Computed values

With DFT-HSE06, we obtain for PdCuIn4 (P4/mmm) a cell volume per atom of 22 Å³ per atom.

With DFT (LDA), we obtain for Ba5Bi2O2 (C2/m) a cell volume per atom of 32 Å³ per atom.